Formula	Symmetry	Functional	Result
K5LaO4	Immm	DFT-r2SCAN	m*_DOS (electrons) 0.52 mₑ; effective conduction band density of states (300 K) 9.5e+18 cm^-3; energy separation to the next conduction band 1.13 eV; effective mass (holes) 13 mₑ; density of states effective mass of holes 16 mₑ; effective density of states for holes at room temperature 1.6e+21 cm^-3
Pu₃UNa₄Se₈	R3̄m, rhombohedral	r2SCAN+rVV10	m*_DOS (electrons) 7.7 mₑ; effective conduction band density of states (300 K) 5.3e+20 cm^-3; energy difference from the first conduction band to the next with the same spin 0.00 eV; absolute energy difference between the majority- and minority-spin conduction band edges 0.96 eV; effective mass (holes) 6.1 mₑ; density of states effective mass of holes 5.4 mₑ
EuFr₃F₆	R3̄m, rhombohedral	DFT-r2SCAN	m*_DOS (electrons) 17 mₑ; effective conduction band density of states (300 K) 1.7e+21 cm^-3; energy difference from the first conduction band to the next with the same spin 3.19 eV; absolute energy difference between the majority- and minority-spin conduction band edges 3.27 eV; density of states effective mass of holes 26 mₑ; effective density of states for holes at room temperature 3.3e+21 cm^-3
NaAsTeO₅	P1̄, triclinic	DFT-r2SCAN	m*_DOS (electrons) 1.3 mₑ; effective conduction band density of states (300 K) 3.7e+19 cm^-3; energy separation to the next conduction band 0.43 eV; effective mass (holes) 2.0 mₑ; density of states effective mass of holes 4.6 mₑ; effective density of states for holes at room temperature 2.5e+20 cm^-3
Fr2PuBr6	P-3m1	r2SCAN+rVV10	m*_DOS (electrons) 11 mₑ; effective conduction band density of states (300 K) 8.7e+20 cm^-3; energy difference from the first conduction band to the next with the same spin 0.12 eV; effective mass (holes) 5.3 mₑ; density of states effective mass of holes 7.8 mₑ; effective density of states for holes at room temperature 5.5e+20 cm^-3
SrMg30ZnO32	P4/mmm	DFT-r2SCAN	m*_DOS (electrons) 0.36 mₑ; effective conduction band density of states (300 K) 5.5e+18 cm^-3; energy separation to the next conduction band 2.39 eV; effective mass (holes) 1.9 mₑ; density of states effective mass of holes 5.8 mₑ; effective density of states for holes at room temperature 3.5e+20 cm^-3
C₁₄H₁₄MoO₆	P1̄, triclinic	r2SCAN+rVV10	m*_DOS (electrons) 13 mₑ; effective conduction band density of states (300 K) 1.2e+21 cm^-3; energy separation to the next conduction band 0.00 eV; effective mass (holes) 47 mₑ; density of states effective mass of holes 16 mₑ; effective density of states for holes at room temperature 1.6e+21 cm^-3
OsAgCsCl₆	C2, monoclinic	r2SCAN+rVV10	m*_DOS (electrons) 18 mₑ; effective conduction band density of states (300 K) 2e+21 cm^-3; energy difference from the first conduction band to the next with the same spin 0.00 eV; effective mass (holes) 4.6 mₑ; density of states effective mass of holes 6.9 mₑ; effective density of states for holes at room temperature 4.6e+20 cm^-3
PaMgSr₂S₅	Cmc2₁, orthorhombic	DFT-r2SCAN	m*_DOS (electrons) 1.2 mₑ; effective conduction band density of states (300 K) 3.5e+19 cm^-3; energy difference from the first conduction band to the next with the same spin 0.22 eV; density of states effective mass of holes 25 mₑ; effective density of states for holes at room temperature 3e+21 cm^-3; separation of the two highest valence bands in the VBM spin channel 0.00 eV
rubidium hydroxide	P2₁/m, monoclinic	DFT-r2SCAN	m*_DOS (electrons) 0.44 mₑ; effective conduction band density of states (300 K) 7.4e+18 cm^-3; energy separation to the next conduction band 1.80 eV; effective mass (holes) 2.7 mₑ; density of states effective mass of holes 3.6 mₑ; effective density of states for holes at room temperature 1.7e+20 cm^-3
rock-salt PbTe	Fm-3m	HSE06 with spin–orbit coupling	m*_DOS (electrons) 0.15 mₑ; effective conduction band density of states (300 K) 1.4e+18 cm^-3
Ni₃Ag₂Cl₈	C2/m, monoclinic	r2SCAN+U	m*_DOS (electrons) 5.6 mₑ; effective conduction band density of states (300 K) 3.3e+20 cm^-3; energy difference from the first conduction band to the next with the same spin 0.04 eV; effective mass (holes) 2.7 mₑ; density of states effective mass of holes 3.8 mₑ; effective density of states for holes at room temperature 1.8e+20 cm^-3
Sb₂Te₂S	R3̄m, rhombohedral	r2SCAN+rVV10	m*_DOS (electrons) 0.11 mₑ; effective conduction band density of states (300 K) 8.8e+17 cm^-3; energy separation to the next conduction band 0.37 eV; effective mass (holes) 0.16 mₑ; density of states effective mass of holes 0.14 mₑ; effective density of states for holes at room temperature 1.3e+18 cm^-3
Ca3Al2N4	C2/c	DFT-r2SCAN	m*_DOS (electrons) 1.5 mₑ; effective conduction band density of states (300 K) 4.4e+19 cm^-3; energy separation to the next conduction band 0.29 eV; effective mass (holes) 1.1 mₑ; density of states effective mass of holes 1.8 mₑ; effective density of states for holes at room temperature 6.2e+19 cm^-3
caesium acetylide	P6̄2m, hexagonal	DFT-r2SCAN	m*_DOS (electrons) 0.77 mₑ; effective conduction band density of states (300 K) 1.7e+19 cm^-3; energy separation to the next conduction band 0.00 eV; effective mass (holes) 2.5 mₑ; density of states effective mass of holes 3.0 mₑ; effective density of states for holes at room temperature 1.3e+20 cm^-3
CHKN₄O	P2₁/c, monoclinic	r2SCAN+rVV10	m*_DOS (electrons) 5.2 mₑ; effective conduction band density of states (300 K) 2.9e+20 cm^-3; energy separation to the next conduction band 0.00 eV; effective mass (holes) 4.9 mₑ; density of states effective mass of holes 6.2 mₑ; effective density of states for holes at room temperature 3.9e+20 cm^-3
CSO₃ClF₃	P2₁/c, monoclinic	r2SCAN+rVV10	m*_DOS (electrons) 7.3 mₑ; effective conduction band density of states (300 K) 4.9e+20 cm^-3; energy separation to the next conduction band 0.00 eV; effective mass (holes) 4.8 mₑ; density of states effective mass of holes 10 mₑ; effective density of states for holes at room temperature 8.3e+20 cm^-3
C₈H₁₂BrNO₃	P1, triclinic	r2SCAN+rVV10	m*_DOS (electrons) 6.9 mₑ; effective conduction band density of states (300 K) 4.6e+20 cm^-3; energy separation to the next conduction band 0.25 eV; density of states effective mass of holes 16 mₑ; effective density of states for holes at room temperature 1.6e+21 cm^-3; ΔE(VB1–VB2) 0.31 eV
barium titanium trisulfide	Pnma, orthorhombic	DFT-r2SCAN	m*_DOS (electrons) 0.57 mₑ; effective conduction band density of states (300 K) 1.1e+19 cm^-3; energy separation to the next conduction band 0.00 eV; effective mass (holes) 1.1 mₑ; density of states effective mass of holes 3.1 mₑ; effective density of states for holes at room temperature 1.4e+20 cm^-3
Cr₄MnCdS₈	F4̄3m, cubic	DFT-r2SCAN	m*_DOS (electrons) 0.92 mₑ; effective conduction band density of states (300 K) 2.2e+19 cm^-3; energy difference from the first conduction band to the next with the same spin 0.09 eV; absolute energy difference between the majority- and minority-spin conduction band edges 0.01 eV; effective mass (holes) 0.74 mₑ; density of states effective mass of holes 1.3 mₑ
SnRa₂	Fm3̄m, cubic	DFT-r2SCAN	m*_DOS (electrons) 0.20 mₑ; effective conduction band density of states (300 K) 2.2e+18 cm^-3; energy separation to the next conduction band 0.67 eV; effective mass (holes) 0.92 mₑ; density of states effective mass of holes 3.3 mₑ; effective density of states for holes at room temperature 1.5e+20 cm^-3
BaCo₃C₄O₁₂	R3, rhombohedral	r2SCAN+U	m*_DOS (electrons) 18 mₑ; effective conduction band density of states (300 K) 2e+21 cm^-3; energy difference from the first conduction band to the next with the same spin 0.01 eV; effective mass (holes) 7.0 mₑ; density of states effective mass of holes 5.9 mₑ; effective density of states for holes at room temperature 3.6e+20 cm^-3
Ba₂PoO₄	I4/mmm, tetragonal	DFT-r2SCAN	m*_DOS (electrons) 0.32 mₑ; effective conduction band density of states (300 K) 4.6e+18 cm^-3; energy separation to the next conduction band 0.46 eV; effective mass (holes) 0.14 mₑ; density of states effective mass of holes 0.67 mₑ; effective density of states for holes at room temperature 1.4e+19 cm^-3
KCs₃Se₂	P4̄m2, tetragonal	r2SCAN+rVV10	m*_DOS (electrons) 0.35 mₑ; effective conduction band density of states (300 K) 5.1e+18 cm^-3; energy separation to the next conduction band 0.66 eV; effective mass (holes) 2.6 mₑ; density of states effective mass of holes 2.4 mₑ; effective density of states for holes at room temperature 9.4e+19 cm^-3